Compound & Space group & System & Method & Remark & Defect formation energy [eV] \\
\hline
Hf$_{4}$Zr$_{3}$C$_{7}$ & R-3m & point defect $\mathrm{V_{C}}^{0}$ (site 4 of 4), 42-atom supercell, elemental reference states & HSE06 hybrid DFT & doubtful: it includes the strain energy of another functional's geometry & 0.82 \\
Cr$_{2}$TiO$_{4}$ & Fddd & point defect $\mathrm{V_{Cr}}^{0}$, 28-atom supercell, elemental reference states & r2SCAN+rVV10 & doubtful: it relaxed to a cell whose proportions differ from the given one's by over 8% & 1.71 \\
Ca2SnGeTe4 & P2/m & neutral Ca vacancy (site 2 of 2), 32-atom cell, from the pure elements & GGA-PBEsol & - & 3.94 \\
Hf$_{3}$TaS$_{4}$Se$_{4}$ & Cm & point defect $\mathrm{V_{Se}}^{0}$ (site 4 of 4), 24-atom supercell, elemental reference states & TPSS & doubtful: it includes the strain energy of another functional's geometry & 3.63 \\
ordered ZnS$_{0.125}$Se$_{0.875}$ & Cm & point defect $\mathrm{V_{Se}}^{0}$ (site 5 of 5), 32-atom supercell, elemental reference states & DFT-LDA & doubtful: it includes the strain energy of another functional's geometry & 3.93 \\
ordered W$_{0.75}$Mo$_{0.25}$Se$_{1.5}$Te$_{0.5}$ & Imm2 & point defect $\mathrm{Mo_{Te}}^{0}$, 24-atom supercell, elemental reference states & GGA-PBEsol & doubtful: it includes the strain energy of another functional's geometry & 4.27 \\
Ti2InN & R3m & neutral In vacancy, 28-atom cell, from the pure elements & GGA-PBEsol & - & 1.91 \\
Sc$_{5}$NCl$_{8}$ & C2/m & point defect $\mathrm{V_{Sc}}^{0}$ (12-fold site), 28-atom supercell, elemental reference states & BEEF-vdW & doubtful: it includes the strain energy of another functional's geometry & 1.55 \\